Zn4Mn5Te3O18 [No. 15] was studied in r2SCAN+U, where its electron effective mass equals 0.33 m_e.

Within r2SCAN meta-GGA, CaIn3Ga [No. 12] is found to have a formation energy of -0.29 eV/atom.

Within r2SCAN meta-GGA, TiMn6Si6 [No. 191] is found to have a states at the Fermi level of 0.30 per eV per atom.

Rb6Zn2O5 [No. 12] was studied in r2SCAN meta-GGA, where its hole mass (at 3° from [101]) equals 3.3 m_e, its hole mass (along b) equals 13 m_e and its hole mass (at 2° from [10−1]) equals 29 m_e.

Within HSE06 hybrid DFT, WICl3 [No. 15] is found to have a sizes of the largest moments within atomic spheres (W) of 1.16 μB.

Sr5Pd6P6 [No. 51] was studied in r2SCAN meta-GGA, where its plasma frequency equals 3.12 eV, its rms Fermi velocity equals 4.79 ×10⁵ m/s, its resistivity times mean free path equals 28.1 ×10⁻¹⁶ Ω m², its lowest plasma frequency equals 1.69 eV, its highest plasma frequency equals 4.42 eV and its resistivity times mean free path along best axis equals 14.4 ×10⁻¹⁶ Ω m².

CrAsTe [P213] was studied in r2SCAN meta-GGA, where its effective density of valence states at 300 K equals 3.2e+19 per cm³, its distance to the next valence band of its spin equals 0.24 eV and its distance to the valence top of the other spin equals 0.17 eV.

Within r2SCAN meta-GGA, YPd4Au2 [No. 139] is found to have a volume of 17.6 Å³/atom.